Simulation summary

r2SCAN+rVV10 run on GaN(0001) with 0.75 ML OH + 0.25 ML H₂O on the surface Ga atoms, reaction O-H* + MoO2Cl2 → O-MoO2Cl* + HCl, 1.05 nm² cell (remark: other bonds change too; the polar slab has an unscreened field; the slab has a lower form) finished: H–Cl separation at the saddle point for the bond that forms = 1.44 Å, Mo–O separation at the saddle point for the bond that forms = 1.96 Å, O–H separation at the saddle point for the bond that breaks = 1.37 Å, Mo–Cl separation at the saddle point for the bond that breaks = 3.29 Å, TS imaginary frequency (lower bound) = 349 cm^-1, ΔE_ZPE of the transition state with respect to the isolated reactants = -0.10 eV
r2SCAN+rVV10 run on Ge(100)-(2×1):H with one H per dimer atom, reaction Ge-H* + SiCl4 → Ge-SiCl3* + HCl, 1.28 nm² cell finished: H–Cl separation at the saddle point for the bond that forms = 1.92 Å, Si–Ge separation at the saddle point for the bond that forms = 2.84 Å, Ge–H separation at the saddle point for the bond that breaks = 1.92 Å, Si–Cl separation at the saddle point for the bond that breaks = 3.06 Å, TS imaginary frequency (lower bound) = 556 cm^-1
r2SCAN+rVV10 run on rutile SnO₂(110) terminated by 4.7 terminal and 4.7 bridging OH groups per nm², reaction O-H* + MoCl5 → O-MoCl4* + HCl, 1.29 nm² cell (remark: other bonds change too; sensitive to the slab's thickness; the saddle may be that of another motion) finished: H–Cl separation at the saddle point for the bond that forms = 1.33 Å, Mo–O separation at the saddle point for the bond that forms = 1.74 Å, O–H separation at the saddle point for the bond that breaks = 1.64 Å, Mo–Cl separation at the saddle point for the bond that breaks = 3.98 Å, TS imaginary frequency (lower bound) = 39 cm^-1, ΔE_ZPE of the transition state with respect to the isolated reactants = -0.09 eV